Simulation summary

[RPBE] fcc Cu Σ3(112)[1-10] symmetrical tilt grain boundary with F solute, one solute atom per 0.63 nm² (remark: only its sign in r2SCAN was checked against measurements): ΔW_sep per solute atom (Rice-Wang), solute at the most stable site of either fracture surface, negative for embrittlement = -2.22 eV